Pd2CuSn (space group P4/mmm, No. 123), lead on the tin site, site fraction 1/8 / r2SCAN / density of electronic states g(E) within roughly 0.4 eV on either side of the Fermi level: 0.402 states/eV per atom
Ag3ZnAl6 (space group P-3m1, No. 164), neutral aluminum vacancy (site 1 of 3), periodic cell with 40 atoms / HSE06 / density of electronic states g(E) within roughly 0.4 eV on either side of the Fermi level: 0.296 states/eV per atom
AgIn3 (space group Pm-3m, No. 221), tin on the indium site (10-fold site), site fraction 1/18 / MS0 / density of electronic states g(E) within roughly 0.4 eV on either side of the Fermi level: 0.370 states/eV per atom
LaPt4CuGa2 (space group R-3m, No. 166), zinc on the gallium site, site fraction 1/8 / r2SCAN+SOC / density of electronic states g(E) within roughly 0.4 eV on either side of the Fermi level: 0.415 states/eV per atom
HfGa2-type TiAl2, magnesium on the titanium site, x_Mg = 25% / rVV10 / density of electronic states g(E) within roughly 0.4 eV on either side of the Fermi level: 0.446 states/eV per atom
La2Pd2In (space group P4/mbm, No. 127), neutral lanthanum vacancy, periodic cell with 30 atoms / MN15-L / density of electronic states g(E) within roughly 0.4 eV on either side of the Fermi level: 0.665 states/eV per atom
CsCl-type NiMn, indium on the manganese site, site fraction 1/16 / optB88-vdW / density of electronic states g(E) within roughly 0.4 eV on either side of the Fermi level: 0.777 states/eV per atom / spin polarization around the Fermi energy: -43.42 % / net magnetic moment of the simulation cell (spin only): 64.65 Bohr magnetons / highest spin moment of any atom: 3.497 Bohr magnetons
Ba2RuIrGa6 (space group Fm-3m, No. 225) / HSE06 / density of electronic states g(E) within roughly 0.4 eV on either side of the Fermi level: 0.318 states/eV per atom
TiCo2NiSi5 (space group P3m1), neutral Ni-on-Co antisite (next to 5 Si and 3 Ti), 36-atom cell / HSE12s / density of electronic states g(E) within roughly 0.4 eV on either side of the Fermi level: 0.261 states/eV per atom
BaIr2In9 (space group P6/mmm, No. 191), tin on the indium site (10-fold site), site fraction 1/18 / r2SCAN+SOC / density of electronic states g(E) within roughly 0.4 eV on either side of the Fermi level: 0.252 states/eV per atom
cubic Laves phase TaCo2 / PBEsol+SOC / density of electronic states g(E) within roughly 0.4 eV on either side of the Fermi level: 1.490 states/eV per atom / highest spin moment of any atom: 0.366 Bohr magnetons / largest orbital moment magnitude on any atom: 0.042 Bohr magnetons
Ba3ScO (space group Pm-3m, No. 221) / r2SCAN / density of electronic states g(E) within roughly 0.4 eV on either side of the Fermi level: 1.454 states/eV per atom / isotropic shear modulus μ (Hill approximation): 11.92 GPa / modulus of elasticity (Hill average): 31.22 GPa / elastic stiffness c11: 34.12 GPa / elastic stiffness c12: 24.02 GPa / elastic stiffness c44: 20.91 GPa
Ca2RuPt3Si4 (space group P-4m2) / r2SCAN+SOC / density of electronic states g(E) within roughly 0.4 eV on either side of the Fermi level: 0.358 states/eV per atom
MoVSe4 (space group P-6m2, No. 187), neutral vanadium on the molybdenum site, periodic cell with 24 atoms / rVV10 / density of electronic states g(E) within roughly 0.4 eV on either side of the Fermi level: 0.422 states/eV per atom / spin polarization around the Fermi energy: -13.85 % / net magnetic moment of the simulation cell (spin only): 3.731 Bohr magnetons / highest spin moment of any atom: 0.893 Bohr magnetons
Zr6Bi2As (space group P31m, No. 157), hafnium on the zirconium site (11-fold site), site fraction 1/18 / r2SCAN / density of electronic states g(E) within roughly 0.4 eV on either side of the Fermi level: 0.763 states/eV per atom
CaPd2Au4 (space group I4/mmm, No. 139), cadmium on the palladium site, site fraction 1/8 / r2SCAN / density of electronic states g(E) within roughly 0.4 eV on either side of the Fermi level: 0.287 states/eV per atom
A15 Nb3Au, zirconium on the gold site, x_Zr = 6.25% / HSE06 / density of electronic states g(E) within roughly 0.4 eV on either side of the Fermi level: 0.955 states/eV per atom
HfCrAs (space group P-62m, No. 189) / HSE03 / density of electronic states g(E) within roughly 0.4 eV on either side of the Fermi level: 0.498 states/eV per atom
HfNb2Mo3 (space group P4/mmm, No. 123), zirconium on the niobium site, site fraction 1/8 / PBEsol / density of electronic states g(E) within roughly 0.4 eV on either side of the Fermi level: 1.066 states/eV per atom
LaAu4Sb (space group F-43m, No. 216), neutral lanthanum vacancy, periodic cell with 24 atoms / r2SCAN / density of electronic states g(E) within roughly 0.4 eV on either side of the Fermi level: 0.358 states/eV per atom
Y3PdIn2Al3 (space group P31m), neutral B interstitial, 27-atom cell / vdW-DF3-opt2 / density of electronic states g(E) within roughly 0.4 eV on either side of the Fermi level: 0.390 states/eV per atom
IrPd2Te6 (space group P-31m, No. 162), neutral palladium vacancy, periodic cell with 27 atoms / PBEsol / density of electronic states g(E) within roughly 0.4 eV on either side of the Fermi level: 0.398 states/eV per atom
hcp Ag, substitutional antimony impurity, x_Sb = 5.56% / TM / density of electronic states g(E) within roughly 0.4 eV on either side of the Fermi level: 0.290 states/eV per atom
delafossite PdCoO2, nickel on the cobalt site, site fraction 1/7 / HSE06 / density of electronic states g(E) within roughly 0.4 eV on either side of the Fermi level: 0.077 states/eV per atom / spin polarization around the Fermi energy: 7.22 % / net magnetic moment of the simulation cell (spin only): 2.056 Bohr magnetons / highest spin moment of any atom: 1.690 Bohr magnetons
Mg2WRh3 (space group P4/mmm), Pb substituting for Mg, 1 in 8 / optB88-vdW / density of electronic states g(E) within roughly 0.4 eV on either side of the Fermi level: 0.590 states/eV per atom
ordered Hf0.25Zr0.75N (space group P-6m2, No. 187), titanium on the hafnium site, site fraction 1/4 / PBEsol / density of electronic states g(E) within roughly 0.4 eV on either side of the Fermi level: 0.275 states/eV per atom
Y3Pt2Zn9 (space group C2/m, No. 12) / vdW-DF / density of electronic states g(E) within roughly 0.4 eV on either side of the Fermi level: 0.476 states/eV per atom
Y2Pd4ZnSi3 (space group P-4m2), neutral Y interstitial, 30-atom cell / HISS / density of electronic states g(E) within roughly 0.4 eV on either side of the Fermi level: 0.323 states/eV per atom
ScCo2In (space group P4/mmm, No. 123), neutral cobalt vacancy, periodic cell with 32 atoms / PBEsol / density of electronic states g(E) within roughly 0.4 eV on either side of the Fermi level: 0.567 states/eV per atom
Mg5Zn (space group R32, No. 155), neutral zinc vacancy, periodic cell with 48 atoms / PBEsol (remark: doubtful) / density of electronic states g(E) within roughly 0.4 eV on either side of the Fermi level: 0.349 states/eV per atom
TiSi2NbC4 (space group P3m1, No. 156) / PBEsol / density of electronic states g(E) within roughly 0.4 eV on either side of the Fermi level: 0.273 states/eV per atom
YZr3N4 (space group Pm-3m, No. 221), tantalum on the zirconium site, site fraction 1/12 / PBEsol / density of electronic states g(E) within roughly 0.4 eV on either side of the Fermi level: 0.301 states/eV per atom